Relaxed structures from a DFT study of Ge substituting for Cu at the (112)[1-10] symmetric tilt grain boundary in θ-CuAl2

They can include metastable forms and reference structures, such as a clean host or a free molecule. Learned potentials proposed many of the starting structures, and made any amorphous part.

A periodic cell (92 Al, 45 Cu and 1 Ge atoms), relaxed in r2SCAN with the first 26 atoms held:
138
Lattice="8.4873 4.8752 0 0 9.7504 0 0 0 24.1337" pbc="T T T"
Cu 2.206 10.492 0.028
Al 5.259 6.214 0.235
Cu 5.397 8.657 0.212
Al 5.373 11.349 0.301
Al 1.018 3.475 0.866
Al 1.043 8.431 1.056
Cu 7.33 7.245 1.544
Cu 3.241 7.186 1.645
Cu 7.439 12.091 1.563
Cu 3.236 2.311 1.651
Al 3.938 4.649 1.85
Al 6.684 4.675 1.794
Al 3.839 9.618 1.832
Al 6.823 9.653 1.849
Cu 1.075 7.252 22.241
Cu 5.279 7.357 22.188
Al 4.603 9.841 22.171
Cu 5.276 12.266 22.185
Cu 1.073 2.346 22.286
Al 7.438 8.477 22.813
Al 7.352 13.242 23.09
Al 3.236 3.047 23.456
Al 3.141 7.976 23.458
Al 8.261 5.855 23.911
Al 8.46 10.733 23.936
Cu 2.489 5.522 24.067
Al 1.084 1.102 2.404
Al 1.129 5.879 2.385
Al 5.322 7.296 3.083
Al 5.346 12.125 3.07
Cu 7.449 6.042 3.74
Al 2.419 3.531 3.814
Cu 3.227 6.007 3.801
Al 2.437 8.41 3.821
Al 8.253 8.429 3.777
Cu 3.22 10.893 3.832
Cu 7.493 10.934 3.787
Al 8.258 13.332 3.759
Al 5.349 4.733 4.446
Al 5.353 9.615 4.457
Al 1.095 1.22 5.204
Al 1.114 6.099 5.208
Cu 7.47 4.839 5.834
Al 6.696 7.289 5.84
Cu 7.47 9.717 5.849
Al 4.008 2.382 5.883
Cu 3.231 4.811 5.881
Al 4.001 7.252 5.875
Cu 3.235 9.688 5.9
Al 6.702 12.159 5.855
Al 1.096 3.562 6.5
Al 1.11 8.449 6.501
Al 5.366 4.898 7.265
Al 5.362 9.799 7.295
Al 2.434 6.1 7.929
Al 8.262 6.137 7.87
Cu 7.476 8.517 7.934
Al 8.269 11.012 7.899
Cu 7.493 13.389 7.932
Cu 3.207 3.595 7.958
Cu 3.256 8.493 7.984
Al 2.463 10.935 7.96
Al 5.367 7.237 8.605
Al 5.377 12.13 8.622
Al 1.093 3.897 9.276
Al 1.117 8.484 9.277
Al 4.038 4.91 9.807
Al 6.802 4.987 9.859
Al 6.803 9.857 9.86
Cu 3.226 2.386 10.103
Cu 3.225 7.253 10.115
Al 3.971 9.665 10.074
Cu 7.387 7.415 10.198
Cu 7.467 12.264 10.202
Al 1 1.254 10.41
Al 1.147 6.233 11.044
Al 5.269 6.668 11.405
Al 5.415 11.524 11.366
Al 0.261 3.796 11.844
Al 0.208 8.833 11.839
Ge 3.578 3.962 12.139
Cu 6.228 4.191 12.111
Cu 6.285 9.011 12.083
Al 3.141 8.152 12.37
Al 2.925 11.222 12.352
Al 7.457 6.277 12.993
Al 7.479 11.079 13.084
Cu 1.088 7.391 13.633
Cu 1.066 2.464 13.744
Cu 5.254 7.472 13.729
Cu 5.206 12.3 13.705
Al 1.802 5.011 13.807
Al 4.647 9.888 13.904
Al 4.65 5.154 14.029
Al 1.715 9.811 14.05
Al 7.396 8.679 14.489
Al 7.373 13.565 14.487
Al 3.149 7.357 15.161
Al 3.154 2.425 15.266
Cu 1.047 3.726 15.833
Al 0.241 6.158 15.832
Al 0.224 1.316 15.921
Cu 5.261 3.727 15.899
Cu 0.979 8.531 15.902
Cu 5.271 8.623 15.925
Al 6.057 11.092 15.918
Al 6.095 6.251 15.97
Al 3.148 5.016 16.537
Al 3.133 9.84 16.582
Al 7.394 8.542 17.307
Al 7.363 13.391 17.321
Cu 1.029 4.904 17.928
Al 1.788 2.464 17.959
Cu 5.256 4.937 17.984
Al 1.785 7.334 17.958
Al 4.484 7.378 17.991
Cu 1.01 9.771 17.958
Cu 5.257 9.814 18.003
Al 4.494 12.254 17.987
Al 7.39 6.186 18.609
Al 7.387 11.05 18.608
Al 3.143 4.852 19.382
Al 3.132 9.718 19.389
Cu 1.008 1.234 20.032
Al 0.207 3.61 19.997
Cu 1.004 6.102 20.015
Al 0.217 8.488 20.022
Al 6.044 3.679 20.064
Cu 5.269 6.148 20.064
Al 6.035 8.564 20.077
Cu 5.258 11.013 20.078
Al 3.129 2.501 20.699
Al 3.132 7.38 20.694
Al 7.384 5.928 21.389
Al 7.395 10.925 21.404
Al 1.722 4.745 21.917
Al 1.759 9.654 21.931
Al 4.542 4.925 22.082

A periodic cell (92 Al, 45 Cu and 1 Ge atoms), relaxed in r2SCAN with the first 26 atoms held:
138
Lattice="8.4873 4.8752 0 0 9.7504 0 0 0 24.1337" pbc="T T T"
Cu 2.206 10.492 0.028
Al 5.259 6.214 0.235
Cu 5.397 8.657 0.212
Al 5.373 11.349 0.301
Al 1.018 3.475 0.866
Al 1.043 8.431 1.056
Cu 7.33 7.245 1.544
Cu 3.241 7.186 1.645
Cu 7.439 12.091 1.563
Cu 3.236 2.311 1.651
Al 3.938 4.649 1.85
Al 6.684 4.675 1.794
Al 3.839 9.618 1.832
Al 6.823 9.653 1.849
Cu 1.075 7.252 22.241
Cu 5.279 7.357 22.188
Al 4.603 9.841 22.171
Cu 5.276 12.266 22.185
Cu 1.073 2.346 22.286
Al 7.438 8.477 22.813
Al 7.352 13.242 23.09
Al 3.236 3.047 23.456
Al 3.141 7.976 23.458
Al 8.261 5.855 23.911
Al 8.46 10.733 23.936
Cu 2.489 5.522 24.067
Al 1.093 1.106 2.4
Al 1.134 5.874 2.393
Al 5.324 7.285 3.081
Al 5.351 12.107 3.072
Cu 7.459 6.028 3.729
Al 8.27 13.298 3.746
Al 2.425 3.525 3.82
Cu 3.233 5.997 3.813
Al 2.451 8.401 3.827
Al 8.256 8.411 3.783
Cu 3.23 10.884 3.833
Cu 7.498 10.9 3.798
Al 5.35 4.718 4.423
Al 5.365 9.596 4.474
Al 1.109 1.201 5.192
Al 1.119 6.059 5.219
Cu 7.48 4.787 5.793
Al 4.013 2.37 5.887
Cu 3.236 4.797 5.897
Al 4.01 7.245 5.882
Al 6.715 7.246 5.86
Cu 3.251 9.684 5.906
Cu 7.49 9.661 5.884
Al 6.712 12.103 5.851
Al 1.12 3.533 6.547
Al 1.135 8.411 6.5
Al 5.382 4.87 7.213
Al 5.381 9.741 7.325
Al 8.335 6.001 7.783
Al 8.307 10.962 7.922
Cu 7.516 13.326 7.89
Cu 3.261 3.627 7.99
Al 2.471 6.085 7.983
Cu 3.229 8.493 7.993
Cu 7.502 8.452 8.014
Al 2.485 10.954 7.991
Al 5.29 7.19 8.556
Al 5.367 12.103 8.584
Al 1.119 8.704 9.324
Al 1.178 3.876 9.353
Al 6.534 4.815 9.727
Al 6.766 9.934 9.886
Al 4.005 9.747 10.033
Cu 3.221 2.418 10.11
Al 3.844 4.856 10.136
Ge 7.609 7.101 10.072
Cu 3.221 7.301 10.129
Cu 7.466 12.307 10.178
Al 1.031 6.193 10.886
Al 1.396 1.343 11.254
Al 5.367 6.768 11.395
Al 5.286 11.777 11.364
Al 0.125 8.853 11.845
Al 8.356 8.788 11.898
Cu 6.198 4.335 12.113
Cu 5.837 9.339 12.052
Cu 3.099 6.059 12.319
Al 3.173 8.516 12.29
Al 3.121 3.375 12.382
Al 7.412 11.203 13.006
Al 7.368 6.244 13.316
Cu 1.012 2.589 13.607
Cu 1.104 7.452 13.597
Cu 5.206 7.546 13.71
Cu 5.218 12.404 13.721
Al 1.561 5.036 13.855
Al 1.732 9.989 13.903
Al 4.575 5.1 13.984
Al 4.446 10.068 13.993
Al 7.309 8.835 14.493
Al 7.365 13.541 14.499
Al 3.13 7.385 15.146
Al 3.111 2.56 15.152
Cu 0.981 3.752 15.849
Cu 1.006 8.622 15.83
Al 0.21 1.355 15.871
Cu 5.239 3.78 15.927
Al 0.223 6.242 15.861
Al 6.023 6.289 15.928
Cu 5.223 8.681 15.908
Al 6.043 11.15 15.917
Al 3.115 5.074 16.538
Al 3.112 9.943 16.55
Al 7.355 8.571 17.303
Al 7.37 13.44 17.303
Al 1.773 2.505 17.939
Cu 1.003 4.94 17.934
Al 1.765 7.379 17.935
Cu 0.998 9.816 17.923
Cu 5.243 4.975 17.986
Al 4.465 7.419 17.989
Cu 5.244 9.857 17.996
Al 4.466 12.287 17.986
Al 7.373 6.223 18.601
Al 7.375 11.091 18.61
Al 3.126 4.868 19.377
Al 3.119 9.745 19.372
Cu 0.999 1.252 20.017
Al 0.197 3.63 19.995
Cu 0.999 6.13 20.016
Al 0.21 8.514 20.004
Al 6.031 3.7 20.059
Cu 5.253 6.168 20.06
Al 6.021 8.582 20.071
Cu 5.25 11.033 20.079
Al 3.121 2.519 20.695
Al 3.128 7.405 20.69
Al 7.38 5.934 21.383
Al 7.392 10.925 21.407
Al 1.723 4.751 21.912
Al 1.757 9.661 21.923
Al 4.531 4.932 22.079

A slab (92 Al, 45 Cu and 1 Ge atoms), relaxed in r2SCAN with the first 26 atoms held:
138
Lattice="8.4873 4.8752 0 0 9.7504 0 0 0 36.73" pbc="T T F"
Al 4.653 9.861 16.33
Cu 5.326 12.283 16.344
Cu 1.134 2.365 16.442
Cu 1.128 7.278 16.404
Cu 5.34 7.372 16.353
Al 7.498 8.501 16.944
Al 7.402 13.268 17.236
Al 3.289 3.054 17.622
Al 3.202 7.982 17.62
Al 0.022 5.878 18.091
Al 8.321 5.877 18.073
Cu 2.542 5.522 18.235
Cu 2.274 10.495 18.33
Al 5.314 6.227 18.544
Cu 5.461 8.673 18.502
Al 5.428 11.358 18.605
Al 1.071 3.484 19.176
Al 1.094 8.432 19.334
Cu 7.394 7.242 19.864
Cu 7.496 12.094 19.878
Cu 3.29 2.313 19.969
Cu 3.291 7.186 19.957
Al 6.75 4.679 20.083
Al 3.899 9.619 20.14
Al 6.899 9.654 20.135
Al 3.986 4.658 20.159
Ge 3.216 4.114 6.169
Al 3.202 6.777 6.673
Al 3.198 11.409 6.834
Al 7.403 6.174 7.576
Al 7.469 11.048 7.578
Al 1.325 9.75 7.664
Al 5.053 9.756 7.701
Cu 1.125 2.485 7.906
Cu 1.119 7.349 7.878
Cu 5.277 7.355 7.897
Cu 5.269 12.244 7.916
Al 1.564 4.96 7.976
Al 4.816 4.97 8.013
Al 7.448 8.611 8.582
Al 7.43 13.487 8.578
Al 3.199 7.333 9.417
Al 3.2 2.506 9.48
Al 0.337 1.31 10.041
Cu 1.111 8.638 9.98
Cu 5.281 8.646 10.013
Cu 1.07 3.741 10.053
Cu 5.326 3.745 10.074
Al 0.296 6.224 10.084
Al 6.104 6.238 10.108
Al 6.061 11.071 10.063
Al 3.198 4.989 10.732
Al 3.194 9.867 10.732
Al 7.426 8.574 11.421
Al 7.45 13.446 11.424
Al 1.834 2.498 12.107
Cu 1.063 4.936 12.131
Al 1.834 7.382 12.093
Al 4.55 7.392 12.117
Cu 1.064 9.802 12.104
Cu 5.322 9.82 12.147
Al 4.556 12.268 12.132
Cu 5.327 4.949 12.16
Al 7.441 6.224 12.749
Al 7.437 11.094 12.756
Al 3.197 4.872 13.544
Al 3.19 9.735 13.527
Cu 1.062 1.262 14.178
Al 0.252 3.64 14.168
Al 6.105 3.703 14.229
Cu 1.06 6.144 14.181
Cu 5.321 6.169 14.22
Al 0.273 8.527 14.175
Al 6.084 8.585 14.234
Cu 5.316 11.033 14.226
Al 3.187 2.522 14.853
Al 3.193 7.409 14.858
Al 7.443 5.948 15.542
Al 7.449 10.954 15.561
Al 1.785 4.774 16.075
Al 1.823 9.681 16.085
Al 4.597 4.947 16.251
Al 1.144 1.104 20.707
Al 1.187 5.893 20.693
Al 5.378 7.292 21.397
Al 5.402 12.127 21.387
Cu 7.51 6.04 22.041
Al 2.465 3.543 22.136
Cu 3.276 6.018 22.136
Al 2.486 8.417 22.136
Al 8.302 8.427 22.088
Cu 7.552 10.932 22.089
Al 8.312 13.33 22.07
Cu 3.271 10.904 22.157
Al 5.395 4.736 22.74
Al 5.399 9.609 22.74
Al 1.136 1.231 23.539
Al 1.155 6.111 23.551
Cu 7.524 4.838 24.134
Cu 3.245 4.814 24.216
Al 6.744 7.265 24.151
Cu 3.246 9.692 24.22
Cu 7.529 9.709 24.151
Al 6.744 12.144 24.15
Al 4.005 2.397 24.255
Al 4.004 7.269 24.25
Al 1.147 3.571 24.906
Al 1.148 8.453 24.907
Al 5.361 4.922 25.487
Al 5.361 9.797 25.485
Al 8.35 6.107 26.235
Cu 7.505 8.463 26.22
Al 8.348 10.984 26.244
Cu 7.505 13.343 26.211
Al 2.53 6.096 26.349
Cu 3.23 3.639 26.358
Cu 3.235 8.516 26.358
Al 2.533 10.97 26.355
Al 5.311 7.294 26.989
Al 5.309 12.176 26.993
Al 1.046 3.646 27.784
Al 6.479 5.006 27.849
Al 1.044 8.523 27.777
Al 6.466 9.881 27.847
Cu 7.36 7.358 28.54
Cu 7.36 12.231 28.537
Cu 3.261 2.391 28.596
Al 3.444 4.831 28.604
Cu 3.263 7.267 28.59
Al 3.436 9.705 28.614
Al 1.014 6.098 28.95
Al 1.01 1.221 28.955
Cu 5.369 3.728 29.609
Cu 5.366 8.604 29.613
Al 5.345 6.233 29.935
Al 5.34 11.109 29.939
Al 7.644 4.589 30.191
Al 7.641 9.48 30.187

A slab (92 Al and 46 Cu atoms), relaxed in r2SCAN with the first 26 atoms held:
138
Lattice="8.4873 4.8752 0 0 9.7504 0 0 0 36.73" pbc="T T F"
Al 4.653 9.861 16.33
Cu 5.326 12.283 16.344
Cu 1.134 2.365 16.442
Cu 1.128 7.278 16.404
Cu 5.34 7.372 16.353
Al 7.498 8.501 16.944
Al 7.402 13.268 17.236
Al 3.289 3.054 17.622
Al 3.202 7.982 17.62
Al 0.022 5.878 18.091
Al 8.321 5.877 18.073
Cu 2.542 5.522 18.235
Cu 2.274 10.495 18.33
Al 5.314 6.227 18.544
Cu 5.461 8.673 18.502
Al 5.428 11.358 18.605
Al 1.071 3.484 19.176
Al 1.094 8.432 19.334
Cu 7.394 7.242 19.864
Cu 7.496 12.094 19.878
Cu 3.29 2.313 19.969
Cu 3.291 7.186 19.957
Al 6.75 4.679 20.083
Al 3.899 9.619 20.14
Al 6.899 9.654 20.135
Al 3.986 4.658 20.159
Al 3.201 11.342 6.588
Cu 3.196 3.908 7.017
Al 3.197 6.488 7.018
Al 7.524 6.195 7.564
Al 7.346 11.066 7.557
Al 1.156 4.931 7.689
Al 5.221 4.937 7.726
Cu 1.171 2.476 7.801
Cu 5.226 12.233 7.812
Cu 1.094 7.352 7.932
Al 1.625 9.731 7.861
Al 4.755 9.738 7.896
Cu 5.296 7.358 7.951
Al 7.39 8.616 8.592
Al 7.481 13.486 8.584
Al 3.201 2.49 9.345
Al 3.199 7.419 9.513
Al 0.361 1.342 10.028
Cu 1.078 3.76 9.982
Cu 5.32 3.764 10.006
Cu 1.077 8.631 10.047
Al 0.289 6.2 10.053
Al 6.106 6.215 10.077
Cu 5.31 8.64 10.081
Al 6.037 11.102 10.05
Al 3.199 4.978 10.692
Al 3.192 9.927 10.713
Al 7.446 8.576 11.429
Al 7.428 13.446 11.432
Al 1.845 2.512 12.078
Cu 1.072 4.941 12.096
Cu 5.318 4.955 12.127
Al 1.824 7.388 12.11
Al 4.553 7.401 12.135
Cu 1.058 9.826 12.117
Al 4.55 12.28 12.102
Cu 5.324 9.845 12.161
Al 7.437 6.229 12.748
Al 7.44 11.098 12.754
Al 3.194 4.854 13.526
Al 3.189 9.756 13.521
Cu 1.063 1.275 14.182
Al 0.259 3.646 14.152
Al 6.095 3.703 14.212
Cu 1.063 6.14 14.173
Cu 5.317 6.168 14.211
Al 0.264 8.528 14.178
Al 6.092 8.589 14.235
Cu 5.315 11.043 14.232
Al 3.191 7.412 14.848
Al 3.187 2.527 14.866
Al 7.439 5.948 15.543
Al 7.452 10.954 15.56
Al 1.781 4.773 16.071
Al 1.821 9.684 16.085
Al 4.601 4.946 16.245
Al 1.144 1.106 20.707
Al 1.186 5.891 20.692
Al 5.377 7.291 21.397
Al 5.403 12.126 21.385
Cu 7.509 6.039 22.042
Al 2.464 3.542 22.136
Cu 3.276 6.017 22.136
Al 2.487 8.418 22.136
Al 8.303 8.425 22.089
Cu 7.552 10.931 22.09
Al 8.312 13.329 22.07
Cu 3.271 10.902 22.159
Al 5.396 4.733 22.741
Al 5.398 9.609 22.74
Al 1.136 1.231 23.541
Al 1.154 6.109 23.552
Cu 7.525 4.836 24.134
Cu 3.245 4.813 24.216
Al 6.742 7.264 24.15
Cu 3.245 9.691 24.222
Cu 7.527 9.708 24.151
Al 6.743 12.143 24.151
Al 4.004 2.395 24.256
Al 4.004 7.268 24.251
Al 1.146 3.571 24.907
Al 1.147 8.451 24.908
Al 5.361 4.92 25.488
Al 5.361 9.795 25.487
Al 8.349 6.106 26.235
Cu 7.502 8.462 26.22
Al 8.346 10.983 26.244
Cu 7.505 13.342 26.212
Cu 3.229 3.639 26.36
Al 2.528 6.095 26.351
Cu 3.235 8.514 26.36
Al 2.532 10.969 26.356
Al 5.309 7.292 26.991
Al 5.309 12.174 26.991
Al 1.042 3.643 27.783
Al 6.479 5.005 27.849
Al 1.042 8.518 27.778
Al 6.467 9.879 27.851
Cu 7.357 7.357 28.541
Cu 7.358 12.229 28.537
Cu 3.26 2.388 28.595
Al 3.437 4.829 28.609
Cu 3.26 7.264 28.592
Al 3.432 9.702 28.619
Al 1.006 1.218 28.953
Al 1.009 6.095 28.954
Cu 5.366 3.725 29.607
Cu 5.363 8.602 29.614
Al 5.342 6.23 29.933
Al 5.339 11.106 29.94
Al 7.641 4.582 30.191
Al 7.636 9.474 30.193

A slab (92 Al, 45 Cu and 1 Ge atoms), relaxed in r2SCAN with the first 26 atoms held:
138
Lattice="8.4873 4.8752 0 0 9.7504 0 0 0 36.73" pbc="T T F"
Al 4.653 9.861 16.33
Cu 5.326 12.283 16.344
Cu 1.134 2.365 16.442
Cu 1.128 7.278 16.404
Cu 5.34 7.372 16.353
Al 7.498 8.501 16.944
Al 7.402 13.268 17.236
Al 3.289 3.054 17.622
Al 3.202 7.982 17.62
Al 0.022 5.878 18.091
Al 8.321 5.877 18.073
Cu 2.542 5.522 18.235
Cu 2.274 10.495 18.33
Al 5.314 6.227 18.544
Cu 5.461 8.673 18.502
Al 5.428 11.358 18.605
Al 1.071 3.484 19.176
Al 1.094 8.432 19.334
Cu 7.394 7.242 19.864
Cu 7.496 12.094 19.878
Cu 3.29 2.313 19.969
Cu 3.291 7.186 19.957
Al 6.75 4.679 20.083
Al 3.899 9.619 20.14
Al 6.899 9.654 20.135
Al 3.986 4.658 20.159
Al 3.203 8.315 6.543
Al 3.199 3.481 6.974
Cu 3.197 6.043 7.176
Al 7.554 6.231 7.545
Al 7.321 11.101 7.538
Al 1.127 4.963 7.659
Al 5.257 4.968 7.691
Cu 1.131 7.436 7.791
Cu 5.268 7.443 7.806
Cu 1.136 2.539 7.92
Cu 5.262 12.294 7.932
Al 1.749 9.946 7.956
Al 4.64 9.95 7.976
Al 7.389 8.649 8.604
Al 7.49 13.518 8.595
Al 3.202 7.393 9.349
Al 3.203 2.401 9.47
Cu 1.092 3.79 10.004
Cu 5.311 3.796 10.025
Al 0.333 6.222 10.022
Al 6.063 6.239 10.046
Cu 1.067 8.615 10.009
Cu 5.323 8.627 10.041
Al 0.314 1.347 10.063
Al 6.084 11.109 10.081
Al 3.2 5.058 10.682
Al 3.194 9.833 10.71
Al 7.439 8.579 11.436
Al 7.438 13.454 11.435
Al 1.837 2.514 12.095
Cu 1.074 4.946 12.102
Cu 5.317 4.962 12.132
Al 1.841 7.389 12.088
Al 4.541 7.404 12.114
Cu 1.065 9.822 12.105
Cu 5.321 9.842 12.146
Al 4.558 12.285 12.121
Al 7.439 6.228 12.747
Al 7.44 11.101 12.752
Al 3.195 4.885 13.523
Al 3.191 9.727 13.519
Al 0.255 3.645 14.149
Cu 1.067 1.269 14.181
Al 6.101 3.706 14.211
Cu 1.057 6.145 14.174
Cu 5.324 6.171 14.216
Al 0.272 8.527 14.164
Al 6.084 8.587 14.226
Cu 5.314 11.038 14.23
Al 3.188 2.528 14.853
Al 3.191 7.406 14.861
Al 7.443 5.953 15.542
Al 7.452 10.949 15.56
Al 1.779 4.774 16.07
Al 1.817 9.681 16.085
Al 4.596 4.947 16.242
Al 1.147 1.101 20.712
Al 1.192 5.899 20.691
Al 5.374 7.287 21.387
Al 5.403 12.13 21.388
Cu 7.506 6.042 22.048
Al 2.478 3.541 22.145
Cu 3.281 6.011 22.137
Al 2.506 8.412 22.146
Al 8.313 8.424 22.083
Cu 7.554 10.93 22.089
Al 8.323 13.329 22.061
Cu 3.278 10.896 22.156
Al 5.404 9.607 22.729
Al 5.392 4.745 22.769
Al 1.151 1.236 23.531
Al 1.173 6.093 23.541
Cu 7.521 4.835 24.125
Cu 7.551 9.702 24.141
Al 6.741 12.137 24.145
Al 4.006 2.39 24.245
Cu 3.284 4.822 24.235
Al 6.738 7.271 24.165
Cu 3.257 9.685 24.241
Al 4.024 7.258 24.267
Al 1.158 8.441 24.82
Al 1.19 3.582 24.902
Al 5.391 9.754 25.459
Al 5.406 4.923 25.608
Al 8.33 6.112 26.18
Cu 7.574 8.485 26.223
Al 8.39 10.984 26.227
Cu 7.474 13.358 26.19
Al 2.525 10.934 26.344
Cu 3.281 3.647 26.366
Al 2.604 6.097 26.408
Cu 3.323 8.498 26.417
Al 5.346 12.142 26.904
Al 5.429 7.219 27.019
Al 1.109 8.469 27.514
Al 1.113 3.751 27.821
Al 6.445 9.873 27.823
Al 6.986 4.917 28.183
Cu 7.458 12.149 28.419
Cu 3.237 2.365 28.484
Cu 7.439 7.457 28.547
Al 3.653 4.767 28.621
Cu 3.433 7.254 28.721
Al 1.021 1.22 28.808
Al 3.442 9.71 28.758
Al 1.19 6.157 29.085
Cu 5.452 8.694 29.696
Al 5.341 11.404 29.747
Al 5.506 6.279 29.894
Al 0.631 8.61 30.136
Al 7.678 9.658 30.143
Ge 6.519 3.859 30.527

A slab (92 Al, 45 Cu and 1 Ge atoms), relaxed in r2SCAN with the first 26 atoms held:
138
Lattice="8.4873 4.8752 0 0 9.7504 0 0 0 36.73" pbc="T T F"
Al 4.653 9.861 16.33
Cu 5.326 12.283 16.344
Cu 1.134 2.365 16.442
Cu 1.128 7.278 16.404
Cu 5.34 7.372 16.353
Al 7.498 8.501 16.944
Al 7.402 13.268 17.236
Al 3.289 3.054 17.622
Al 3.202 7.982 17.62
Al 0.022 5.878 18.091
Al 8.321 5.877 18.073
Cu 2.542 5.522 18.235
Cu 2.274 10.495 18.33
Al 5.314 6.227 18.544
Cu 5.461 8.673 18.502
Al 5.428 11.358 18.605
Al 1.071 3.484 19.176
Al 1.094 8.432 19.334
Cu 7.394 7.242 19.864
Cu 7.496 12.094 19.878
Cu 3.29 2.313 19.969
Cu 3.291 7.186 19.957
Al 6.75 4.679 20.083
Al 3.899 9.619 20.14
Al 6.899 9.654 20.135
Al 3.986 4.658 20.159
Al 3.204 8.313 6.544
Al 3.199 3.48 6.975
Cu 3.197 6.041 7.182
Al 7.554 6.229 7.54
Al 7.321 11.101 7.539
Al 1.125 4.961 7.656
Al 5.258 4.967 7.689
Cu 1.132 7.434 7.791
Cu 5.269 7.442 7.806
Cu 1.136 2.538 7.917
Cu 5.262 12.293 7.931
Al 1.748 9.945 7.954
Al 4.639 9.948 7.977
Al 7.39 8.646 8.604
Al 7.49 13.518 8.595
Al 3.203 7.394 9.35
Al 3.203 2.399 9.469
Cu 1.093 3.789 10.003
Cu 5.311 3.795 10.024
Al 0.333 6.22 10.021
Al 6.064 6.237 10.044
Cu 1.067 8.615 10.008
Cu 5.325 8.626 10.041
Al 0.316 1.347 10.061
Al 6.083 11.108 10.081
Al 3.201 5.054 10.681
Al 3.194 9.832 10.71
Al 7.441 8.579 11.435
Al 7.438 13.452 11.435
Al 1.838 2.513 12.095
Cu 1.075 4.946 12.101
Cu 5.318 4.961 12.131
Al 1.842 7.389 12.086
Al 4.542 7.404 12.113
Cu 1.064 9.821 12.104
Cu 5.321 9.841 12.146
Al 4.557 12.284 12.12
Al 7.44 6.228 12.747
Al 7.44 11.098 12.754
Al 3.197 4.881 13.523
Al 3.19 9.728 13.518
Al 0.257 3.645 14.149
Cu 1.066 1.268 14.181
Al 6.098 3.704 14.209
Cu 1.061 6.144 14.175
Cu 5.325 6.173 14.213
Al 0.271 8.526 14.162
Al 6.086 8.587 14.227
Cu 5.314 11.036 14.231
Al 3.187 2.527 14.852
Al 3.193 7.406 14.862
Al 7.442 5.948 15.544
Al 7.452 10.951 15.557
Al 1.781 4.773 16.07
Al 1.815 9.681 16.084
Al 4.599 4.946 16.239
Al 1.145 1.103 20.708
Al 1.185 5.893 20.694
Al 5.378 7.299 21.393
Al 5.403 12.122 21.385
Cu 7.512 6.039 22.041
Al 2.464 3.542 22.125
Cu 3.28 6.018 22.127
Al 2.49 8.42 22.132
Al 8.3 8.426 22.097
Cu 7.549 10.926 22.109
Al 8.312 13.33 22.064
Cu 3.273 10.904 22.153
Al 5.398 4.736 22.723
Al 5.402 9.612 22.772
Al 1.144 1.242 23.538
Al 1.163 6.104 23.54
Cu 7.535 4.841 24.128
Al 4.014 2.396 24.238
Cu 3.248 4.806 24.197
Al 4.036 7.271 24.213
Al 6.762 7.268 24.17
Cu 3.279 9.703 24.21
Cu 7.526 9.697 24.176
Al 6.736 12.141 24.166
Al 1.146 3.577 24.918
Al 1.171 8.466 24.883
Al 5.369 4.89 25.462
Al 5.409 9.789 25.604
Al 8.352 6.1 26.236
Al 8.304 11.009 26.217
Cu 7.522 13.356 26.199
Cu 3.244 3.649 26.347
Al 2.482 6.102 26.262
Cu 3.289 8.534 26.318
Cu 7.493 8.492 26.282
Al 2.546 10.976 26.318
Al 5.326 7.256 26.898
Al 5.356 12.142 26.964
Al 1.084 8.583 27.722
Al 1.067 3.654 27.789
Al 6.461 4.983 27.845
Al 6.843 9.854 28.187
Cu 3.194 7.263 28.414
Cu 3.261 2.402 28.532
Cu 7.374 7.271 28.463
Al 3.46 4.859 28.572
Al 3.644 9.664 28.557
Cu 7.34 12.368 28.569
Al 1.095 1.221 28.939
Al 1.018 6.138 28.869
Al 5.236 6.521 29.727
Cu 5.403 3.995 29.77
Al 5.177 11.399 29.841
Al 7.56 5.058 30.272
Ge 5.819 8.944 30.37
Al 7.639 10.892 30.739
